Simulation summary

CuCdGaS₃ (space group Cc), P1 order with 71% unlike pairs by r²SCAN (remark: doubtful) → hole mass (harmonic mean over directions) 0.413 m_e
C₁₀H₈Br₂F₂N₂Pd (space group P-1), at 0.5 GPa by rev-vdW-DF2 (remark: doubtful) → hole mass (harmonic mean over directions) 2.882 m_e
LiTiRhPb (space group F-43m) by revTPSS (remark: doubtful) → hole mass (harmonic mean over directions) 0.991 m_e
BiPb₂NbO₆ (space group Amm2) by r²SCAN → hole mass (harmonic mean over directions) 0.654 m_e
KMg2BO3F2 (space group R32) by PBEsol → hole mass (harmonic mean over directions) 3.501 m_e
RbAg3S2 (space group C2/m) by SCAN → hole mass (harmonic mean over directions) 0.782 m_e
GaAl4As2Sb3 (space group I-4m2), -1.5% biaxial strain in the (001) plane, other dimensions held by PBEsol → hole mass (harmonic mean over directions) 0.175 m_e, energy relative to the unstrained cell 5.256 meV/atom, mean in-plane stress, positive in tension -2.136 GPa
MgGeO₃ (magnesium metagermanate) (space group P2₁/m) by OFR2 → hole mass (harmonic mean over directions) 3.214 m_e
C₈H₁₈N₂Te₄ (space group C2/m), at 1 GPa by rVV10 → hole mass (harmonic mean over directions) 5.624 m_e
BeCd₃TeSe₃ (space group R3m) by GLLB-SC → hole mass (harmonic mean over directions) 0.388 m_e
C13H6S12 (space group P-1), at 0.5 GPa by r2SCAN+D3(BJ) → hole mass (harmonic mean over directions) 1.128 m_e
Sr₃Ca₃HfO₈ (space group C2/m), -2% uniaxial strain along [001] by PBEsol (remark: doubtful) → hole mass (harmonic mean over directions) 1.084 m_e
Mg₃Zn₃S₂Se₄ (space group P3m1), at 4 GPa by WC → hole mass (harmonic mean over directions) 0.430 m_e
CaSbAsO₆ (space group P-31m) by AM05 (remark: doubtful) → hole mass (harmonic mean over directions) 4.093 m_e
C₅H₅ClIAs (space group P2₁/m), at 1 GPa by r²SCAN (remark: doubtful) → hole mass (harmonic mean over directions) 2.581 m_e
Ga₂Al₂NP₃ (space group P3m1) by TASK → hole mass (harmonic mean over directions) 0.361 m_e
Be2HgZn2Se5 (space group R3m) by EV93 → hole mass (harmonic mean over directions) 0.533 m_e
cyclododecasulfur (sulphur) by r2SCAN+D3(BJ) → hole mass (harmonic mean over directions) 1.135 m_e
C₆H₂Cl₂O₄ (space group P2₁/c), at 6 GPa by rVV10 → hole mass (harmonic mean over directions) 2.056 m_e
SiP₂O₆F₂ (space group P-3) by r²SCAN → hole mass (harmonic mean over directions) 2.622 m_e
CH₇P₇O₄ (space group Pc), at 3 GPa by rVV10 (remark: doubtful) → hole mass (harmonic mean over directions) 1.217 m_e
Rb₂PdH₆ (space group Fm-3m), +0.5% biaxial strain in the (001) plane by LDA+SOC (remark: doubtful) → hole mass (harmonic mean over directions) 1.944 m_e
CuAs₂O₄ (copper(II) metaarsenite) (space group P4₂/mbc), -0.75% biaxial strain in the (110) plane by r2SCAN+D3(BJ) → hole mass (harmonic mean over directions) 2.479 m_e, largest spin moment on one atom 0.674 μB, energy relative to the unstrained cell 0.876 meV/atom, mean in-plane stress, positive in tension -1.071 GPa
Sr₃MgFe₂O₉ (space group P-3m1), -4.5% biaxial strain in the (0001) plane, other dimensions held by LAK → hole mass (harmonic mean over directions) 1.162 m_e, largest spin moment on one atom 2.508 μB
Rb2TeBr2Cl2I2 (space group C2/m), -1.5% uniaxial strain along [010] by PBEsol → hole mass (harmonic mean over directions) 1.043 m_e, energy relative to the unstrained cell 0.332 meV/atom, uniaxial stress, positive in tension -0.165 GPa
C4H7BrAtNS2 (space group Cc) by PBEsol (remark: doubtful: the cell isn't fully relaxed) → hole mass (harmonic mean over directions) 2.841 m_e
C₈H₁₀P₂ (space group P2₁/c) by HISS (remark: doubtful) → hole mass (harmonic mean over directions) 3.119 m_e
V2CoIrSi2 (space group P-4m2) by mBJ → hole mass (harmonic mean over directions) 0.556 m_e
InB6Sb7 (space group R3) by LDA → hole mass (harmonic mean over directions) 0.204 m_e
C16H2Br2F10N4 (space group P-1), at 6 GPa by vdW-DF2 → hole mass (harmonic mean over directions) 2.361 m_e
ordered Cd₀.₅Mg₀.₅Se (space group P3m1) by LDA → hole mass (harmonic mean over directions) 0.413 m_e
Pb2SnS2Te (space group P3m1) by LDA (remark: doubtful: the gap is so narrow that the bands may be inverted) → hole mass (harmonic mean over directions) 0.093 m_e